Computed values

DFT-HSE06 predicts that BaMgOS (P6_3mc) has a theoretical direct band gap of 4.745 eV.
rVV10 gives TaO2 (tantalum oxide) (P-3m1) a lowest zone-centre optic mode frequency (negative when imaginary) of 304.7 1/cm.
DFT-PBEsol gives Sc4TiC4 (scandium titanium carbide) (I4/m) an atomic volume of 13.3 A^3/atom.
MACE-MPA-0 (machine-learned potential) gives Ti2InN (titanium indium nitride) (R3m) a lowest zone-centre optic mode frequency (negative when imaginary) of 86.64 1/cm.